Calculated properties

- SiGe [Pmna, #53], phosphorus replacing germanium, 6.25% P-doped, under -3% (001) epitaxial strain: DFT-PBEsol a 3.813 angstrom, lattice parameter b 7.626 angstrom, lattice parameter c 5.673 angstrom, average distance from the dopant site to its 4 nearest neighbors 2.364 angstrom, relative variation of the volume per atom -0.144 %
- Os4Cd3Si3 [C2/m]: DFT (r2SCAN) a 14.30 angstrom, lattice parameter b 3.008 angstrom, lattice parameter c 7.223 angstrom
- WMoO6 [P4mm], Ta substituting for Mo, 1 in 4: DFT-PBE a 5.348 angstrom, lattice parameter c 4.077 angstrom, average distance from the dopant site to its 5 nearest neighbors 1.940 angstrom, relative variation of the volume per atom 0.603 %
- theta-Al2Cu [I4/mcm]: DFT (r2SCAN) a 5.987 angstrom, lattice parameter c 4.815 angstrom [experiment: a = 6.052, c = 4.878 Å (tetragonal)]
- MoSSe [P3̄m1, #164], antimony replacing selenium, 1 out of 8: PBE+D3(BJ) a 3.222 angstrom, average distance from the dopant site to its 3 nearest neighbors 2.761 angstrom, relative variation of the volume per atom 0.675 %
- β-gallium(II) sulfide [P6₃/mmc, #194], germanium replacing gallium, -2.25% biaxial strain in the (0001) plane, 1/16 doping: PBE+D3(BJ) a 3.506 angstrom, lattice parameter c 15.61 angstrom, average distance from the dopant site to its 4 nearest neighbors 2.419 angstrom, relative variation of the volume per atom 0.041 %
- magnesium tin nitride [P6̄m2, #187], sulfur replacing nitrogen (next to 3 Mg and 2 Sn), 1 out of 16: DFT-PBE a 3.764 angstrom, lattice parameter c 4.545 angstrom, average distance from the dopant site to its 5 nearest neighbors 2.440 angstrom, relative variation of the volume per atom 4.812 %
- CuPt-ordered AlGaAs₂: DFT-PBE a 4.057 angstrom, lattice parameter c 19.87 angstrom
- Ge₃SiO₈ [Pmmm, #47], gallium replacing germanium (site 1 of 3), 1 out of 9: DFT (r2SCAN) a 2.832 angstrom, lattice parameter b 6.178 angstrom, lattice parameter c 6.192 angstrom, average distance from the dopant site to its 6 nearest neighbors 1.922 angstrom, relative variation of the volume per atom 0.855 %
- C₂As₂Te [P3̄m1, #164], selenium replacing tellurium, 1 out of 7: r²SCAN+D3(BJ) a 3.140 angstrom, lattice parameter c 9.484 angstrom, average distance from the dopant site to its 2 nearest neighbors 2.388 angstrom, relative variation of the volume per atom -0.883 %
- GeSiO₄ [Cmmm, #65]: DFT-PBE a 6.129 angstrom, lattice parameter b 6.203 angstrom, lattice parameter c 2.798 angstrom
- PtSnTe₄ [P2/m, #10], tantalum replacing tin, 1 out of 4: PBE+D3(BJ) a 5.510 angstrom, lattice parameter b 4.133 angstrom, lattice parameter c 7.088 angstrom, average distance from the dopant site to its 6 nearest neighbors 2.783 angstrom, relative variation of the volume per atom -0.223 %